First-principles data

Q: What does hybrid DFT (HSE06) give for Sr_{Hf}–Sr_{Hf} in o-HfO2 in Pca21, no. 29 (in its lowest form at each charge) (remark: the supercell may bias an open shell's anisotropy; not checked against measurements)?
A: The ΔE_form at ε_vol = -1.5% (hydrostatic), q = -1, E_F at VBM is 586 meV, the ΔE_form at ε_vol = +1.5% (hydrostatic), q = -1, E_F at VBM is -569 meV, the ΔE_form (-2% biaxial strain, (001) plane, q = -1, E_F at VBM) is 870 meV, the ΔE_form (+2% biaxial strain, (001) plane, q = -1, E_F at VBM) is -884 meV, the ΔE_f (q = -1, E_F = E_VBM) at -1% strain under uniaxial stress along [100] is 98 meV and the ΔE_f (q = -1, E_F = E_VBM) at +1% strain under uniaxial stress along [100] is -103 meV.